| Compound | Space group | Method | G [GPa] | Modulus of elasticity in tension [GPa] | expt. |
|---|---|---|---|---|---|
| Pb2ZrTiO6 | P4mm | DFT-r2SCAN | 47 | 123 | PbZr0.5Ti0.5O3 (alloy): shear modulus 30 GPa (ceramic, sample possibly porous) |